Crystal; Symmetry; Case; Method; Result
UCu4Al8; I4/mmm; (110) surface, ending in half a plane of Cu over 2 Al; r2SCAN; outward relaxation of surface Cu atoms relative to the slab center -0.36 Å
lanthanum tin phosphide La6SnP4; Cmcm, orthorhombic; (100) facet, outermost layer La6SnP4, subsurface La6SnP4; r²SCAN+rVV10; "outward relaxation of surface P atoms relative to the slab center -0.11 Å; outward relaxation of surface Sn atoms relative to the slab center -0.34 Å"
HfCo2Si2; I4/mmm; (101) surface, ending in half a plane of Hf over Co; r2SCAN; outward relaxation of surface Hf atoms relative to the slab center -0.34 Å
LaNiP; P63/mmc; (10-14) surface, ending in NiP over 2 La; r2SCAN; "outward relaxation of surface P atoms relative to the slab center -0.24 Å; outward relaxation of surface Ni atoms relative to the slab center -0.39 Å"
LaRh; Cmcm; (110) surface, ending in La over Rh; r2SCAN; outward relaxation of surface La atoms relative to the slab center -0.15 Å
Co3SnB; Pm-3m; (111) surface, ending in half a plane of B over Co3Sn; r2SCAN; outward relaxation of surface B atoms relative to the slab center 0.04 Å
SrGaGe; P63/mmc; (0001) surface, ending in half a plane of Sr over Ge; r2SCAN; outward relaxation of surface Sr atoms relative to the slab center -0.23 Å
lanthanum iridium germanide LaIr2Ge2; P4/nmm, tetragonal; (101) facet, outermost layer a half-occupied layer of La, subsurface IrGe; r2SCAN; outward relaxation of surface La atoms relative to the slab center -0.34 Å